Computed values

Within r²SCAN+rVV10, yttrium- and vanadium-doped TiO2 anatase (1 Y and 1 V in place of titanium in 16 formula units) (lowest in energy of the arrangements tried, cell shape and volume relaxed, space group P1) (remark: not checked against measurements) is found to have a min. lattice const. of 3.783 Å, a second-longest lattice constant of 3.797 Å, a largest lattice constant of 9.717 Å, a V_cell/Z of 34.89 Å^3 and a greatest distance of any atom from its ideal site of 0.63 Å.
Within DD-PBE0 on HSE06 geometries, F on O's site next to N on O's site in anatase TiO2 (I41/amd) (charge +1, spin 1/2, about Cs symmetry) (remark: this charge is never the stable one) is found to have a N↑ − N↓ summed over all F atoms of 0.00 electrons, a N↑ − N↓ summed over all N atoms of 0.83 electrons, a N↑ − N↓ summed over all O atoms of 0.20 electrons and a N↑ − N↓ summed over all Ti atoms of -0.03 electrons.
Within rev-vdW-DF2//r²SCAN+rVV10, the reaction GaCl3(g) → GaCl2* + Cl* (dissociative adsorption; GaCl2 goes to the N atom and Cl to the In atom) at two bonded surface atoms (bare In and bare N) on clean (10-10)-oriented InN surface (surface supercell of 1.61 nm²) (remark: not checked against measurements) is found to have a binding energy before reaction (negative if bound) of -3.13 eV and a reaction energy relative to the separated reactants, product at the best site found of -0.61 eV.
Within DFT-HSE06, a near-interface V_O–S defect in the o-Hf0.5Zr0.5O2(100)/a-SiO2 stack (depth into orthorhombic Hf0.5Zr0.5O2 from interface 1: 0.3 Å) (remark: one site in one model; this method missed its lab check) is found to have an isotropic hyperfine coupling constant A_iso of the 91Zr nucleus with the most spin density, charge state -1 of 120.0 MHz.
migration of the S atom from a deeper site toward the Si-terminated (021) surface of ZrSi2 (a, b, c with c < a < b, 1.6 atoms of S per nm², segregation from the most stable site ≤ 2.58 Å deep to the most stable surface site) was studied in r²SCAN+rVV10 on rescaled rev-vdW-DF2 geometries (remark: not checked against measurements; metastable, as a structure with a displaced host atom lies over 1 eV lower), where its overall ΔE‡ (no ZPE correction) equals 0.32 eV.
Within DFT-HSE06, Os on Mg's site in MgO (Fm-3m) (charge +3, spin 3/2, about Oh symmetry, nucleus: Os with 6 O at 1.96 to 1.97 Å, part of the defect and with the most spin) (remark: transition-metal guests' couplings missed their lab check; the orbital term is left out, and may be large; the isotropic part lacks core polarization; in a test radical the isotropic part was over 25% off the all-electron value) is found to have a ¹⁸⁹Os hyperfine anisotropy (A∥ − A_iso)/2 of 0.00 MHz.
Within PBEsol + non-self-consistent spin-orbit coupling on rescaled r²SCAN geometries, an isolated 0.67 nm thick (101) slab of Al3Os2 (I4/mmm, No. 139) (11 atomic planes, both surfaces truncated at the Al plane 0.59 Å above the next Al plane, current in the [1-1-1] direction at 300 K) (remark: not checked against measurements) is found to have a ballistic conductance per unit width G/W of 3.24 G₀/nm, a G_ballistic/A of 0.376 ×10¹⁵ S/m², a (G_bal/A)/(G_bal/A)_bulk of 1.30 and an electrical conductivity normalized to the bulk value for the same constant relaxation time of 1.10.
Within rev-vdW-DF2, the band of the Ga-O stretch of OH bonded to Ga (the lower in wavenumber of 2 such; one mode per cell) at the reacting site before the step O-GaMe2* + H2O → O-GaMe(OH)* + CH4 (earlier: GaMe3 binds at O-H and loses Me as CH4) on amorphous InGaZnO4 with 6.9 OH per nm² (1.2 nm² cell) (remark: such values missed their lab check in r2SCAN+rVV10; one small patch, and a learned potential made the glass) is found to have a harmonic frequency ω of 593 cm-1.
The reaction Y-O + NH3 → Y-NH2 + H-O of one molecule with one Y-O bond in vitreous Y2O3 (at one 2.33 Å bond picked for a low product, with the attacked Y bonded to 7 O, and the leaving O to 4 Y at angles of 103°, 132° and 139° to the bond, in the product) was studied in r²SCAN+rVV10 (remark: a learned potential made the glass; other bonds change too), where its q_Bader(attacked Y) equals 2.22 e, its partial charge (Bader) on the leaving O equals -1.43 e, its QTAIM charge of the molecule's N atom equals -1.52 e and its net atomic charge of the transferred H from Bader analysis equals 0.62 e.
Within DFT-HSE06, a Si dangling bond (backed by three Si, a model of the Pb1 centre) with As in place of the Si near the interface of Si4O5N2 on a Si(001) substrate (1.1 Å from interface 2 on the Si side) (remark: one site in one model; not checked against measurements) is found to have a passivation reaction energy (negative if exothermic) exchanging atoms with grey As and Si (Fermi level at mid-gap of Si) of -1.40 eV.
the wet-chemical oxidation of the Si-Ge bond of the SiGe model cluster Si(GeH3)3-GeH3 by AcOOH with HF in water (concerted oxidation pathway, 3 extra explicit waters, 1 mol L⁻¹ pre-associated etchant) was studied in LC-ωPBE-D3(BJ)/SMD//B3LYP-D4 (remark: this method missed its lab check; the change with temperature is unreliable; ωB97M-V's barriers for Ge and SiGe are far above those from measured etch rates), where its lg(k/s⁻¹) per bond from Eyring theory at 80 °C and c(preassociated etchant) = 1 mol/L equals -9.8.
A vanadium-for-Zr substitution in monoclinic O2Zr (charge 0, spin 1/2, about C1 symmetry, nucleus: O with 1 V at 1.76 Å and 2 Zr at 2.27 to 2.28 Å, 1.76 Å from the atom with the most spin) was studied in r²SCAN on HSE06 geometries (remark: in a test radical the isotropic part was over 25% off the all-electron value), where its ¹⁷O isotropic hyperfine coupling constant equals 10.0 MHz and its electron–nuclear dipolar coupling constant T for ¹⁷O (A∥ = A_iso + 2T) equals 3.67 MHz.